Compound  Space group  Case  Functional  Remark  Result
CuPt-ordered InGaSb2  -  -  PBE+D3  -  density of states within about 0.4 eV of the Fermi level 0.059 states/eV per atom
SnSi5C4Ge2  P1  -  DFT-LDA  -  density of states within about 0.4 eV of the Fermi level 0.165 states/eV per atom
rock salt GeC  -  -  WC  doubtful  density of states within about 0.4 eV of the Fermi level 0.369 states/eV per atom
CrMoN2  P3m1  -  DFT (r2SCAN)  -  density of states within about 0.4 eV of the Fermi level 0.536 states/eV per atom
NbTiN2  P3m1  C substituting for N (next to 1 Nb and 3 Ti), 25% C  WC  -  density of states within about 0.4 eV of the Fermi level 0.657 states/eV per atom
Cu2SeBr  R3m  Cl substituting for Br, 14.3% Cl  DFT (PBEsol)  -  density of states within about 0.4 eV of the Fermi level 0.513 states/eV per atom
AlB2-type TiB2  P6/mmm  scandium replacing titanium, 1 of 8 replaced  DFT (PBE)  -  density of states within about 0.4 eV of the Fermi level 0.131 states/eV per atom
La2MnSb4  P-4m2  neutral lanthanum self-interstitial, calculated in a cell of 28 atoms  DFT (r2SCAN)  -  density of states within about 0.4 eV of the Fermi level 0.304 states/eV per atom; net spin moment of the cell 0.000 μB; largest spin moment on one atom 4.055 μB
Ba3N  P63/mcm  Sr substituting for Ba, 1 in 18  DFT (PBE)  -  density of states within about 0.4 eV of the Fermi level 0.862 states/eV per atom
SnSi4Ge2C3  Imm2  -  DFT-LDA  -  density of states within about 0.4 eV of the Fermi level 0.078 states/eV per atom
Nb4AlC3  P63/mmc  Ga substituting for Al, 16.7% Ga  LAK  -  density of states within about 0.4 eV of the Fermi level 0.301 states/eV per atom
C15 HfNi2  -  -  rSCAN  -  density of states within about 0.4 eV of the Fermi level 0.669 states/eV per atom
TiNbSi4  F222  zirconium replacing titanium, x_Zr = 25%  DFT-LDA  -  density of states within about 0.4 eV of the Fermi level 0.270 states/eV per atom
TaNbN2  P-6  neutral Ta-on-Nb antisite (site 3 of 3), 36-atom cell  rev-vdW-DF2  -  density of states within about 0.4 eV of the Fermi level 0.117 states/eV per atom
TaMoS4  P-6m2  antimony replacing tantalum, x_Sb = 25%  r2SCAN+rVV10  -  density of states within about 0.4 eV of the Fermi level 0.194 states/eV per atom
TaW2MoN4  P-3m1  niobium replacing tantalum, 1 of 4 replaced  DFT (PBEsol)  -  density of states within about 0.4 eV of the Fermi level 0.418 states/eV per atom
NbMoCN  P3m1  neutral molybdenum-on-niobium antisite defect, calculated in a cell of 36 atoms  DFT (PBE)  -  density of states within about 0.4 eV of the Fermi level 0.350 states/eV per atom
TaNbCo6  Amm2  -  DFT (PBE)  doubtful: the average over energy may be far from the value at the Fermi level itself, and can even change the other way  density of states within about 0.4 eV of the Fermi level 1.122 states/eV per atom
MoVS4  P-6m2  -  DFT-LDA  -  density of states within about 0.4 eV of the Fermi level 0.365 states/eV per atom; spin polarisation near the Fermi level -9.96 %; largest spin moment on one atom 0.512 μB
Hf2AuAl3  R-3m  neutral aluminum vacancy defect, calculated in a cell of 24 atoms  DFT-LDA  -  density of states within about 0.4 eV of the Fermi level 0.771 states/eV per atom
monoclinic Nb6C5  -  -  AM05  -  density of states within about 0.4 eV of the Fermi level 0.341 states/eV per atom
HfZrN2  P-1  carbon replacing nitrogen (next to 4 Hf and 2 Zr), 1 of 16 replaced  DFT (r2SCAN)  -  density of states within about 0.4 eV of the Fermi level 0.299 states/eV per atom
HfSi2  C2/c  bismuth replacing silicon (next to 4 Hf and 4 Si), 1 of 20 replaced  PW91  -  density of states within about 0.4 eV of the Fermi level 0.292 states/eV per atom
MoNbS2Se2  P3m1  neutral Mo vacancy, 24-atom cell  PBEsol+D3(BJ)-ATM+SOC  -  density of states within about 0.4 eV of the Fermi level 0.578 states/eV per atom